Calculated properties

1. Si(100)-p(2×2) (clean, buckled dimers), Pt atom (bonded to 4 C, and to Si of the surface) of intact adsorbed Pt(MeCp)Me3, adsorption density 0.85 nm⁻²: r2SCAN on r2SCAN+rVV10 geometries (remark: partly dissociated, with a bond stretched by over 18%; at best metastable, as a reacted form is lower) ground-state Bader charge of Pt 0.22 e
2. substitutional Pt on the W site in amorphous W$_2$N, mean across local environments, one per site: r²SCAN (remark: a learned potential made the glass) Pt Bader charge -1.14 e, Bader region volume of the Pt atom 19.1 Å³, magnetic moment of Pt 0.0 μ_B, separation of the platinum atom from its closest neighbor 2.47 Å